Computed values

rhombohedral GaAlP2 [R3m]
functional: r2SCAN
energy separation between the two highest valence bands: 0.00 eV

InGe2TaO8 [I-4m2]
functional: r2SCAN
energy separation between the two highest valence bands: 0.05 eV

antifluorite Mg2Sn [Fm-3m]
functional: r2SCAN
energy separation between the two highest valence bands: 0.00 eV

rhombohedral TlNdTe2 [R-3m]
functional: r²SCAN+rVV10
energy separation between the two highest valence bands: 0.90 eV

monoclinic Ca3(PO4)2 [P21/c]
functional: r2SCAN
energy separation between the two highest valence bands: 0.00 eV

hexagonal Na3Bi [P63/mmc]
functional: r²SCAN+rVV10
energy separation between the two highest valence bands: 0.00 eV

rhombohedral Na2TlAlF6 [R3]
functional: r2SCAN
energy separation between the two highest valence bands: 1.24 eV

rhombohedral Ba3AgBiO6 [R-3c]
functional: r2SCAN
energy separation between the two highest valence bands: 0.00 eV

SrO2 [C2/c]
functional: r2SCAN
energy separation between the two highest valence bands: 0.00 eV

cubic LiZrIrPb [F-43m]
functional: r2SCAN
energy separation between the two highest valence bands: 0.00 eV

triclinic C18H16N14O2Zn [P-1]
functional: r²SCAN+rVV10
energy separation between the two highest valence bands: 0.11 eV

rhombohedral Ra2CaC6O6N6 [R-3]
functional: r2SCAN
energy separation between the two highest valence bands: 0.01 eV

monoclinic C6H4Cl8N2P4 [P21/c]
functional: r²SCAN+rVV10
energy separation between the two highest valence bands: 0.10 eV

C14H20O4 [P-1]
functional: r²SCAN+rVV10
energy separation between the two highest valence bands: 0.14 eV

C16H12ClNO2S [Cc]
functional: r²SCAN+rVV10
energy separation between the two highest valence bands: 0.00 eV

monoclinic Rb2NaAsO4 [P21/m]
functional: r2SCAN
energy separation between the two highest valence bands: 0.03 eV

triclinic C22H24N4O8 [P-1]
functional: r²SCAN+rVV10
energy separation between the two highest valence bands: 0.04 eV

monoclinic LiBeF3 [C2/c]
functional: r2SCAN
energy separation between the two highest valence bands: 0.11 eV

rhombohedral SrTiO3 [R-3c]
functional: r2SCAN
energy separation between the two highest valence bands: 0.00 eV

trigonal RbK5As2 [P3m1]
functional: r²SCAN+rVV10
energy separation between the two highest valence bands: 0.02 eV

orthorhombic BaAu2SnSe4 [C2221]
functional: r²SCAN+rVV10
energy separation between the two highest valence bands: 0.47 eV

triclinic C16H14N4O3S [P-1]
functional: r²SCAN+rVV10
energy separation between the two highest valence bands: 0.05 eV

triclinic C20H16Cl4 [P-1]
functional: r²SCAN+rVV10
energy separation between the two highest valence bands: 0.00 eV

GaPCl [R-3m]
functional: r²SCAN+rVV10
energy separation between the two highest valence bands: 0.00 eV